compound  symmetry  theory  result
Na4BaCu3F12  Im-3  r2SCAN+U  net magnetic moment μ 0.15 Bohr magnetons per atom
ZnGa2Te2Se2  C2, no. 5  r2SCAN+rVV10  elastic stiffness constant C44 35.0 GPa; elastic stiffness constant C55 16.6 GPa; elastic stiffness constant C66 32.8 GPa; elastic stiffness constant C15 -1.4 GPa; elastic stiffness constant C25 -0.1 GPa; elastic stiffness constant C35 -0.1 GPa
sodalite-type Sr4Al6O12S  -  DFT (r2SCAN)  zz component of the S electric-field-gradient tensor in its principal axis system 0.00 ×10²¹ V/m²
YRh6P4  P-6m2, no. 187  DFT (r2SCAN)  enthalpy of formation -0.98 eV per atom
PdIn  Cmcm, no. 63  DFT (r2SCAN)  plasma energy ħω_p 6.80 eV; root mean square (RMS) electron velocity on the Fermi surface 10.0 ×10⁵ m/s; product of electrical resistivity ρ and carrier mean free path λ 11.0 ×10⁻¹⁶ Ω m²; ωp,min 6.24 eV; largest principal plasma frequency 7.26 eV; product of resistivity and electron mean free path along the most favourable axis 10.0 ×10⁻¹⁶ Ω m²
Ca6Fe2Sn7  C2/m, no. 12  DFT (r2SCAN)  number of electrons in occupied 3d states per Fe atom 6.7; mean energy of the filled iron 3d states measured from the Fermi level -2.77 eV; number of electrons in occupied 5s states per Sn atom 1.6; mean energy of the filled tin 5s states measured from the Fermi level -7.38 eV; number of electrons in occupied 5p states per Sn atom 3.5; mean energy of the filled tin 5p states measured from the Fermi level -2.22 eV
Ba2W3O10  C2/m, no. 12  r2SCAN+U  spacing between the uppermost valence band and the next one of like spin 0.70 eV
CsIn(HPO4)2  P21/c  hybrid DFT (HSE06)  calculated direct band gap 6.16 eV; calculated energy gap including spin-orbit interaction 6.17 eV
Na3FeH7  P42/mnm, no. 136  DFT (r2SCAN)  zz component of the Fe electric-field-gradient tensor in its principal axis system -6.97 ×10²¹ V/m²; EFG asymmetry parameter η at the Fe site 0.23
V2MoRh  P4/mmm, no. 123  DFT (r2SCAN)  optical dielectric constant (real part, 633 nm) -9.1; imaginary part of the dielectric function at 633 nm 37
ScGaSn2  P4/mmm, no. 123  DFT (r2SCAN)  zz component of the Sc electric-field-gradient tensor in its principal axis system 0.05 ×10²¹ V/m²; EFG asymmetry parameter η at the Sc site 0.00; abs(CQ) for Sc 0.274 MHz; highest zero-field quadrupole resonance frequency of the Sc nuclei 0.059 MHz; zz component of the Ga electric-field-gradient tensor in its principal axis system 5.70 ×10²¹ V/m²; EFG asymmetry parameter η at the Ga site 0.00
La4SbAsS2  P2/m, no. 10  r2SCAN+rVV10  mean energy of the filled antimony 5p states measured from the Fermi level -2.29 eV; number of electrons in occupied 4s states per As atom 1.5; mean energy of the filled arsenic 4s states measured from the Fermi level -10.44 eV; number of electrons in occupied 4p states per As atom 3.8; mean energy of the filled arsenic 4p states measured from the Fermi level -2.47 eV; number of electrons in occupied 3p states per S atom 4.6